We ran PET-OMAD-S (machine-learned potential) on WC-type ruthenium monoboride (+1% (10-10) biaxial strain) and found that its lowest zone-centre optic mode frequency (negative when imaginary) is 517.7 1/cm.
When NiAu4Ag [P4/mmm] (+1.5% shear strain between [100] and [001]) is calculated with EAM (force field), the lowest zone-centre optic mode frequency (negative when imaginary) is 44.16 1/cm.
We ran HSE06 on 15R-silicon carbide [#160] and found that its lowest zone-centre optic mode frequency (negative when imaginary) is 169.7 1/cm.
When tetragonal AlPd2Nb [#123] (at 6 GPa) is calculated with PBEsol, the lowest zone-centre optic mode frequency (negative when imaginary) is 123.8 1/cm.
When Li2HgSiTe4 [I-42m] is calculated with PBEsol, the lowest zone-centre optic mode frequency (negative when imaginary) is 30.49 1/cm.
We ran LDA on VCoSb [F-43m] (at 2.5 GPa) and found that its lowest zone-centre optic mode frequency (negative when imaginary) is 233.9 1/cm.
When tetragonal ordered HgS0.4Te0.6 [#119] is calculated with PBEsol, the lowest zone-centre optic mode frequency (negative when imaginary) is 13.03 1/cm, the directionally averaged lattice thermal conductivity κL at 300 K is 0.507 W/m·K, the lattice contribution to the thermal conductivity normal to the c axis at 300 K is 0.547 W/m·K and the directionally averaged lattice thermal conductivity at 300 K without isotope scattering is 0.508 W/m·K.
In the lab, unstrained TiO2 (phase not stated) shows a refractive index of 2.71. In the lab, unstrained TiO2 (rutile, P42/mnm) shows an electronic permittivity of 7.37 (weighted mean over directions). When titanium dioxide-B (+0.5% axial strain in the [010] direction) is calculated with r2SCAN, the lowest zone-centre optic mode frequency (negative when imaginary) is 121.3 1/cm, the average electronic part of the relative permittivity is 5.539 and the direction-averaged n(0) is 2.353.
We ran r2SCAN on rhombohedral VCu3Se3Te [#160] and found that its lowest zone-centre optic mode frequency (negative when imaginary) is 71.16 1/cm, its directionally averaged lattice thermal conductivity κL at 300 K is 6.125 W/m·K, its lattice contribution to the thermal conductivity normal to the c axis at 300 K is 6.032 W/m·K, its κL along the c axis at 300 K is 6.310 W/m·K and its directionally averaged lattice thermal conductivity at 300 K without isotope scattering is 6.251 W/m·K.
When unstrained GeTe (R3m) is measured, the thermal conductivity is 2.04 W/(m K) (lattice part). We ran PBEsol on α-GeTe [R3m] (-1.6% biaxial strain in the (10-10) plane) and found that its lowest zone-centre optic mode frequency (negative when imaginary) is 72.20 1/cm, its directionally averaged lattice thermal conductivity κL at 300 K is 4.374 W/m·K and its directionally averaged lattice thermal conductivity at 300 K without isotope scattering is 4.473 W/m·K.
We ran PET-OMat-S (machine-learned potential) on orthorhombic Zn3VNb2Ti6 [#65] (+2.4% (001) biaxial strain) and found that its lowest zone-centre optic mode frequency (negative when imaginary) is 52.03 1/cm.
In the lab, InSe (γ, R3m) shows a thermal conductivity of 8.5 W/(m K) (in the basal plane). We ran PBEsol on orthorhombic indium monoselenide [#58] (remark: doubtful: it relaxed to a cell whose proportions differ from the given one's by over 8%) and found that its lowest zone-centre optic mode frequency (negative when imaginary) is 35.87 1/cm, its directionally averaged lattice thermal conductivity κL at 300 K is 2.462 W/m·K and its directionally averaged lattice thermal conductivity at 300 K without isotope scattering is 2.483 W/m·K.
We ran r2SCAN on rhombohedral NiFe2V [#166] (lattice parameters set to MnFe2Ni values) (remark: doubtful) and found that its lowest zone-centre optic mode frequency (negative when imaginary) is -73.81 1/cm.
When LiZrRuSb [F-43m] is calculated with PBEsol, the lowest zone-centre optic mode frequency (negative when imaginary) is 175.9 1/cm, the directionally averaged lattice thermal conductivity κL at 300 K is 18.10 W/m·K, the directionally averaged lattice thermal conductivity at 300 K without isotope scattering is 19.73 W/m·K, the average electronic part of the relative permittivity is 18.28, the direction-averaged n(0) is 4.276 and the birefringence n∥ − n⊥ relative to the optic axis is 0.000.
We ran r2SCAN on rhombohedral La2Ge2Se [#166] and found that its lowest zone-centre optic mode frequency (negative when imaginary) is 87.38 1/cm.
When cubic K2GeH6 [#225] is calculated with r2SCAN, the lowest zone-centre optic mode frequency (negative when imaginary) is 125.8 1/cm.
When tetragonal ordered TiPtGe0.5Si0.5 [#115] is calculated with SevenNet-l3i5 (machine-learned potential), the lowest zone-centre optic mode frequency (negative when imaginary) is 89.13 1/cm.
When tetragonal Zn2V6C [#139] is calculated with PET-OMat-S (machine-learned potential), the lowest zone-centre optic mode frequency (negative when imaginary) is 74.32 1/cm.
We ran HSE06 on tetragonal AlCu2BSe4 [#82] (uniaxially strained by +3% along [001], zero transverse strain) and found that its lowest zone-centre optic mode frequency (negative when imaginary) is 69.03 1/cm.
We ran PBEsol on rhombohedral ordered Mg0.5Cd0.5S0.75Te0.25 [#160] and found that its lowest zone-centre optic mode frequency (negative when imaginary) is 30.56 1/cm.
We ran Tersoff (force field) on rhombohedral ordered Ge0.625Si0.375 [#160] (+1.2% axial strain in the [11-20] direction) and found that its lowest zone-centre optic mode frequency (negative when imaginary) is 78.31 1/cm.
We ran r²SCAN+D4 on tetragonal SrCs2F4 [#139] and found that its lowest zone-centre optic mode frequency (negative when imaginary) is 35.51 1/cm, its average electronic part of the relative permittivity is 2.166, its direction-averaged n(0) is 1.472 and its birefringence n∥ − n⊥ relative to the optic axis is 0.014.
When rhombohedral Nb2B [#160] (lattice parameters set to Zr2B values) is calculated with r2SCAN, the lowest zone-centre optic mode frequency (negative when imaginary) is -64.15 1/cm.
We ran HSE06 on hexagonal ZnCuNb [#187] and found that its lowest zone-centre optic mode frequency (negative when imaginary) is 74.54 1/cm.